Computed values

When O4SbSc in Cmmm is calculated with GGA-PBEsol, the heat of formation is -2.45 eV/atom. When PdV in Pm-3m is calculated with HSE, the heat of formation is -0.33 eV/atom. When MoPdW2 in P4/mmm is calculated with HSE, the heat of formation is 0.29 eV/atom. When CdRhNiPb in F-43m is calculated with MACE-MPA-0 (machine-learned potential), the heat of formation is 0.07 eV/atom.